DFT results

## Ga6P5As (space group R3), Pb substituting for Ga (site 3 of 4), 1 in 12
PBE results
length of lattice vector a: 6.858 Å
unit cell dimension c: 19.53 Å
⟨d_NN⟩ (dopant site, 4-fold coordination): 2.704 Å
relative variation of the volume per atom: 3.865 %

## quartz (SiO2) (space group P3_121), Si-site B (BSi), on 1 of 9 sublattice sites
r2SCAN results
length of lattice vector a: 4.842 Å
unit cell dimension c: 5.346 Å
⟨d_NN⟩ (dopant site, 4-fold coordination): 1.463 Å
relative variation of the volume per atom: -3.606 %

## TiRuGe (space group P4/nmm), Zn substituting for Ge, 1 in 8
PBEsol results
length of lattice vector a: 3.966 Å
unit cell dimension c: 6.023 Å
⟨d_NN⟩ (dopant site, 9-fold coordination): 2.691 Å
relative variation of the volume per atom: 0.447 %

## GaIn3As4 (space group P-43m), Ga-site Si (SiGa), on 1 of 4 sublattice sites
PBE results
length of lattice vector a: 6.082 Å
⟨d_NN⟩ (dopant site, 4-fold coordination): 2.453 Å
relative variation of the volume per atom: 0.202 %

## ScV2N2Br (space group P-6m2)
PBEsol results
length of lattice vector a: 3.072 Å
unit cell dimension c: 9.289 Å

## GeSi6C (space group Pm), As substituting for Ge, 1 in 4
PBEsol results
length of lattice vector a: 6.040 Å
b: 3.644 Å
unit cell dimension c: 6.400 Å
average distance from the dopant atom to the nearest neighboring atom: 2.072 Å
relative variation of the volume per atom: 0.140 %

## Ge7C (space group P3m1), Ge-site In (InGe) (site 5 of 7), on 1 of 28 sublattice sites
PBEsol results
length of lattice vector a: 3.829 Å
unit cell dimension c: 12.84 Å
average distance from the dopant atom to the nearest neighboring atom: 2.168 Å
relative variation of the volume per atom: 1.261 %

## TaNbW3 (space group I4mm)
PBE results
length of lattice vector a: 3.225 Å
unit cell dimension c: 16.19 Å
density ρ: 16.27 g/cm³
mean nearest-neighbour (NN) spacing: 2.775 Å
minimum interatomic distance: 2.747 Å